Simulation summary

formula  space group  case  theory  remark  result
bare monoclinic HfO2(001)  -  Si atom (in C3H9Si; bonded to 3 C, and to O of the surface) of reacted SiMe3(NHSiMe3) (split into C3H10NSi (on Hf) and C3H9Si (on O)), coverage 0.95 per nm²  r²SCAN ΔSCF on r²SCAN+rVV10 geometries  not checked against measurements; the surface is metastable, as it has a lower form; other products may be lower  Si 2p3/2 core-level shift with respect to Si with N and 3 C neighbors in free SiMe3(NHSiMe3) 0.51 eV; initial-state part of the Si 2p3/2 shift (relative to Si bonded to N and 3 C in gaseous SiMe3(NHSiMe3)) 1.48 eV; final-state (screening) part of the Si 2p3/2 shift (relative to Si bonded to N and 3 C in gaseous SiMe3(NHSiMe3)) -0.97 eV
W2C (tungsten carbide)  P-31m, No. 162  Mn dissolved, chemical-potential range limited by precipitation of the pure elements or by vacancies forming spontaneously, without other compounds as competing phases  DFT-r2SCAN  not checked against measurements; this route is in doubt  Q_int (equilibrium, W-rich, from the most stable site) 5.24 eV; Q_int (equilibrium, C-rich, from the most stable site) 5.28 eV
the aqueous cleavage of the Si-O bond of Si(CH3)(OH)2-OSiH3 (a cluster model of a low-k organosilicate) by H2O2 (keeping its O-O bond)  -  3 further explicit waters, etchant at 1 mol/L, an alternative to the lowest path found, associative path  r²SCAN-D4/SMD//B3LYP-D4  this method missed its lab check  Gibbs energy of activation at 25 °C taken as the largest increase from the reactants or any preceding minimum 84.6 kJ mol⁻¹
F penetration into CoSi2(110) (Co/Si termination)  -  4.9 fluorine adatoms per square nanometer (4 per cell), all left on the surface but the most weakly bound, which moves from its best buried site no deeper than 2.15 Å to its best site 2.15 to 4.3 Å deep  RPBE on rescaled rev-vdW-DF2 geometries  not checked against measurements; metastable, as a structure with a displaced host atom lies over 1 eV lower  energy barrier for the entire pathway, neglecting zero-point vibrational energy 0.48 eV
amorphous Ga-Zn oxide (Ga:Zn = 1:2)  -  O atom (bonded to 3 Zn at 1.86 to 1.87 Å), defect-free, quenched sample 3  LAK on r²SCAN geometries  such values missed their lab check; a learned potential made the glass  C_Q (e²qQ/h) of ¹⁷O 3.53 MHz
non-crystalline Ga-Zn oxide of metal composition Ga:Zn = 5:1  -  O atom (neighbours Ga at 1.87 Å (which has 4 O), Ga at 1.87 Å (4 O), Zn at 1.97 Å (4 O); 2.53 Å from the defect) at an O vacancy (charge 0; the missing O was bonded to 2 Ga and 1 Zn; nearest metals Ga at 1.4 Å, Ga at 1.6 Å, Zn at 2.3 Å, Ga at 2.8 Å and Ga at 3.2 Å)  LAK on r²SCAN geometries  such values missed their lab check; a learned potential made the glass  C_Q (e²qQ/h) of ¹⁷O 4.77 MHz; EFG asymmetry parameter η 0.41
NH2NH adsorbed on Ir(211) precovered with 1.6 acac per nm²  -  1.82 nm² cell, acac: acetylacetonate  rev-vdW-DF2  this method missed its lab check on clean surfaces; the layer rearranges into a higher form than its reference, and a lower one may exist; the layer has a lower arrangement that the search missed; the search may have missed a lower arrangement of the layer  formation energy relative to NH3(g) and H2(g) 0.20 eV
monoclinic ZrO2  P21/c, No. 14  Cr at the Zr position (CrZr), charge -2, spin 2, about C1 symmetry, nucleus: O with 3 Zr at 2.07 to 2.16 Å, 2.78 Å from the atom with the most spin  r²SCAN on HSE06 geometries  in a test radical the isotropic part was over 25% off the all-electron value  ¹⁷O A_iso -5.18 MHz; ¹⁷O anisotropic hfi parameter (A∥ − a)/2 -0.74 MHz
AlN (hexagonal, P63mc) with 2.78% S occupancy on the N site (1.3×10²¹ cm⁻³)  -  periodic array of neutral dopants, undoped r2SCAN lattice, site symmetry m, no SOC  LAK on r²SCAN geometries  not checked against measurements  impurity potential seen by electrons 0.80 eV from EC at a crystal momentum transfer of 0.63 Å⁻¹ (rms matrix element × V_cell) 34 eV Å³
O-doped 4H-SiC (P6₃mc, 1.56% of C sites substituted, 7.6×10²⁰ cm⁻³)  -  neutral dopant in a periodic supercell, quasi-cubic site with 4 Si neighbors, undoped r2SCAN lattice parameters, Cs site symmetry, without SOC  LAK on r²SCAN geometries  not checked against measurements; another form is close in energy, and other methods may prefer it; one dopant per cell can't show mixed charge states  no. of free carriers per dopant (host conduction or valence band) 0.00
4H-SiC  -  C self-interstitial paired with Sc at the Si position (C_i–Sc_Si), quasi-cubic Si site, spin moment 0 μB in charge state -1 and 1 μB in charge state -2  DFT-r2SCAN  such values missed their lab check  FWHM at 0 K of the luminescence from hole capture by a centre of charge -2 0.39 eV
In2O3 in the amorphous state  -  In atom (bonded to 6 O; 3.70 Å from the defect) at an O vacancy holding one H (charge +1; as H on metal; the missing O was bonded to 4 In; nearest metals In at 2.3 Å, In at 2.4 Å, In at 2.5 Å, In at 2.6 Å and In at 3.5 Å)  DFT-r2SCAN  such values missed their lab check, which had only other elements; a learned potential made the glass  C_Q(¹¹⁵In) -200 MHz; EFG asymmetry parameter η 0.43
zero-bias junction of w-Al0.67Sc0.33N(0001) with Ti-terminated TiN(111) on both sides  -  8 cation planes thick, ordered alloy with zigzag chains of the rarer cation, rock-salt TiN strained to fit the film, abrupt single-domain model, with Nb in place of the metal of the electrode's first plane at its top interface, polarized away from the top interface, at the interface that the polarization points away from  r²SCAN+rVV10  not checked against measurements; the electrode is strained by up to 5.6%  interplanar distance from the film's interfacial cation layer to the nearest electrode plane 2.54 Å; vertical buckling in the electrode's terminating layer at the interface 0.09 Å; electrode Bader charge (half nearest the interface) 5.14 e/nm²; average net Bader charge of the outermost N in the film -2.11 e; maximum height of the film's N atoms above its outermost cation plane 0.86 Å
N_O near the SiO2/GaN polar-face interfaces  -  amorphous SiO2 on GaN(000-1) (N face), interface no. 2, 6.0 Å from the interface into the SiO2, site with 2 Si nearest neighbours  DFT-HSE06  one site in one model  net spin polarization N↑ − N↓ in charge state +2 1 μ_B; N–O bond length, the shortest bond of the N atom, in charge state +2 1.305 Å; partial charge of the nitrogen atom from intrinsic atomic orbitals, charge state +2 -0.51 e; Hirshfeld spin on the main spin-bearing atom, O, q = +2 0.60 μ_B
aqueous reaction Si(OH)2(OSiH3)(CH2CH2CH2NH2) + H3PO4 → Si(OH)2(OP(O)(OH)2)(CH2CH2CH2NH2) + SiH3(OH)  -  solutes in molecular (undissociated) form, 1 M in pure water, implicit solvation only  ωB97M-V/C-PCM//B3LYP-D4  checked against only a few measurements  ΔG at 25 °C -33.9 kJ mol⁻¹
initially bare Al(110), then modified (added Cl: 4.4 per nm²)  -  recoil ejection of AlCl from the surface, kick along the outward normal to the group fragment of 1 Al and 1 Cl as a whole with ligands that it shared with its neighbours, which has 7 Al-Al, 1 Al-Cl and 1 Cl-Al bonds to the surface and whose Al lies 2.12 Å below the highest atom, 0.90 nm² cell at 0 K, one trajectory after a recoil of 3.208 eV  r²SCAN molecular dynamics  -  rise of the fragment of 1 Al and 1 Cl (at 17.05 fs) 0.51 Å; rise of the fragment of 1 Al and 1 Cl (at 40.2 fs) 1.06 Å; rise of the fragment of 1 Al and 1 Cl (at 64.8 fs) 1.56 Å; rise of the fragment of 1 Al and 1 Cl (at 89.43 fs) 2.04 Å; rise of the fragment of 1 Al and 1 Cl (at 116.7 fs) 2.53 Å; rise of the fragment of 1 Al and 1 Cl (at 147.87 fs) 3.02 Å
Nb2N (niobium nitride)  P-31m, No. 162  F bound to the Nb vacancy, F neighboring 3 Nb and 3 N, vacancy creation included, reference states: F2(g) for added F, elemental niobium for removed Nb  r²SCAN+rVV10 on rescaled r²SCAN geometries  not checked against measurements  E_sol (no ZPE) -0.25 eV; energy of dissolution (r2SCAN ZPVE included) -0.22 eV
HfO2/SiO2/Si0.75Ge0.25(001) (channel strained to Si)  -  Si atom (bonded to 1 O at 1.66 Å, 2 Ge at 2.35 to 2.36 Å and 1 Si at 2.42 Å; bonded to the added O; 0.7 Å into the Si0.75Ge0.25 from the Si0.75Ge0.25/SiO2 interface at the channel's lower face) at a Si dangling bond (backed by two Ge and one Si) with added OH (charge 0; 0.3 Å into the amorphous SiO2 from the Si0.75Ge0.25/SiO2 interface at the channel's lower face) in a stack  DFT-HSE06  one small model of the interface; the alloy is an ordered stand-in  IAO-derived net atomic charge q(Si) in the ground state 0.56 e
non-crystalline In-Ga oxide of metal composition In:Ga = 3:1  -  O atom (bonded to 3 In and 1 Ga at 1.82 to 2.44 Å), non-defective cell, melt-quench realization 8  LAK on r²SCAN geometries  such values missed their lab check; a learned potential made the glass  C_Q (e²qQ/h) of ¹⁷O 2.80 MHz
β-Si3N4(0001) surface with 6.0 OH/nm² and 6.0 NH/nm²  -  one impact of a neutral 50 eV Ar atom, θ = 0°, aim point 0.1 Å from the topmost Si atom, impact parameters 0.96 Å to O at 1.2 Å above the top and 1.84 Å to H at 1.1 Å above the top, T = 0 K  r²SCAN molecular dynamics  one trajectory, not a mean  maximum recoil energy Er,max of N slab atoms 5.47 eV; maximum recoil energy Er,max of H slab atoms 2.21 eV; maximum recoil energy Er,max of O slab atoms 12.95 eV
reactant complex of the gas-phase abstraction Rh(EtCp)(CO)2 + Br → Rh(cyclo[C(CHCH3)CHCHCHCH])(CO)2 + HBr  -  total electron spin 1/2  PBE0-D3(BJ)//ωB97X-D3(BJ)  not checked against measurements  enthalpy change from the free reactants at 298 K -113.6 kJ mol⁻¹
substrate-free film of 7 cation layers cut parallel to (0001) from a wurtzite-type AlN crystal (P63mc)  -  2×2 periodicity with 3 × (OH⁻ on the positive-polarization face + H⁺ on the negative-polarization face), Y_Al doping of 1 per 33 Å² cell in the outermost cation layer at the negative-polarization face  LDA on r²SCAN+rVV10 geometries  not checked against measurements; includes a lasting rearrangement of the host  solution energy (taking up rock-salt YN and giving off wurtzite AlN) 2.444 eV per Y
Si-N bond breaking by H2O (H3PO4-assisted, aqueous, Si3N4 cluster model Si(NHSiH3)2(NH2)-NH2)  -  with 3 extra explicit water molecules and 1 M etchant, via an associative route  LC-ωPBE-D3(BJ)/SMD//B3LYP-D4  this method missed its lab check; another of the molecules may react from a side branch more easily; ωB97M-V's Si-N barriers are far below those from measured etch rates  Gibbs energy of activation at 25 °C taken as the largest increase from the reactants or any preceding minimum 50.0 kJ mol⁻¹; log10 of the Eyring rate constant per bond (s⁻¹) at 25 °C and 1 M etchant 4.0
polar orthorhombic (Pca21) Hf0.25Zr0.75O2 with Ti on 3.12% of the cation sites  -  no applied stress, random alloy modelled by one Zr24Hf7TiO64 SQS, single-domain, axis convention: 1 the longest axis, 3 parallel to P on the fluorite-referenced branch  DFT-HSE06  not checked against measurements  piezoelectric tensor component d33 -2.0 pm/V; piezoelectric tensor component d31 -6.6 pm/V; piezoelectric tensor component d32 -2.5 pm/V; piezoelectric tensor component d15 -5.8 pm/V; piezoelectric tensor component d24 6.5 pm/V; effective piezoelectric coefficient d33,f of a clamped film along c -4.11 pm/V
gaseous B(OEt)2  -  name: diethoxoboron  binary-encounter-Bethe (BEB) theory on Hartree-Fock orbitals with an ωB97M-V threshold  this method missed its lab check  maximum total EI cross section 14.9 Å²
wurtzite ZnO  P63mc, No. 186  vacancy on the Zn sublattice paired with Ag at the Zn position (VZn–AgZn), charge -2, spin 1/2, about Cs symmetry, nucleus: O with 3 Zn at 1.92 to 1.97 Å and 1 Ag at 2.07 Å, 2.07 Å from the atom with the most spin  DD-PBE0 on HSE06 geometries  -  ¹⁷O A_iso -12.8 MHz; ¹⁷O anisotropic hfi parameter (A∥ − a)/2 -12.7 MHz; ¹⁷O quadrupole coupling constant -0.91 MHz; local spin population from Voronoi analysis 0.073 electrons
Al(CH3)3 adsorbed on Mo(110) precovered with 5.3 Cl per nm²  -  1.12 nm² cell  r²SCAN+rVV10//rev-vdW-DF2  the same calculation in rev-vdW-DF2 missed its lab check on clean surfaces; an adsorbed state may be short-lived  ΔE_ads (negative for stable adsorption) -1.50 eV; ΔE_ads relative to the clean surface (positive = weaker adsorption) 0.67 eV
non-crystalline In–Ga–Zn oxide with [In]:[Ga]:[Zn] = 3:2:1  -  O atom (neighbours Ga at 1.88 Å (which has 3 O), Zn at 1.93 Å (4 O), Zn at 1.95 Å (4 O), In at 2.29 Å (6 O); 2.81 Å from the defect) at an O vacancy holding two H (charge 0; as two H on metals; the missing O was bonded to 1 In and 2 Ga; nearest metals Ga at 2.1 Å, In at 2.1 Å, Ga at 2.4 Å, Ga at 3.2 Å and In at 3.7 Å)  LAK ΔSCF on r²SCAN geometries  not checked against measurements; a learned potential made the glass  ΔEB(O 1s) with respect to the pristine-film O average 0.08 eV
ring-opening step cyclo[C(CH3)(O)CHCHCHCH]* -> CH3C(O)CHCHCHCH* on the Pt(111) surface  -  -  harmonic transition-state theory on r²SCAN+rVV10//rev-vdW-DF2  the same calculation in rev-vdW-DF2 missed its lab check on barriers  log10 of the rate constant of the forward reaction in s⁻¹ at 200 °C 4.7; log10 of the rate constant of the forward reaction in s⁻¹ at 300 °C 6.3; log10 of the rate constant of the forward reaction in s⁻¹ at 400 °C 7.5; lg(k_rev/s⁻¹) at 300 °C 1.5
solid Al2(C17H32N3)2(OMe)2(Me)2 (C17H32N3 has SMILES CCN(CC)C(=NC1CCCCC1)[N-]C1CCCCC1)  -  molecular solid, space group: C2/c, formula units per primitive cell: 2  r²SCAN-D4//rev-vdW-DF2  the same calculation in rev-vdW-DF2 missed its lab check on differences between like compounds; melting and decomposition are ignored; this method overstates metal-organics' vapor pressures, on average over tenfold  log10(p_vap/Pa) at 25 °C -8.7; log10(p_vap/Pa) at 200 °C 2.0; log10(p_vap/Pa) at 250 °C 3.8; log10(p_vap/Pa) at 300 °C 5.2; temperature at which the vapour pressure of the solid reaches 1 Torr 475 K
cubic La2O3  Ia-3  Ag on La's site, on the 24d site with 6 O neighbours at a mean 2.45 Å  DFT-r2SCAN  the spin is unsure  number of unpaired spins in charge state +3 1; number of unpaired spins in charge state +2 0.0; number of unpaired spins in charge state 0 0.0; number of unpaired spins in charge state -1 1; number of unpaired spins in charge state -2 0.0; number of unpaired spins in charge state -4 0.0
bare Cu(111) surface  -  adsorbed product of the step AlMe3 → AlMe2* + Me*, adsorbed at a surface density of 1.14 × 10¹⁴ per cm²  r²SCAN on r²SCAN+rVV10 geometries  the product may have lower forms  Φ (with adsorbate) 4.46 eV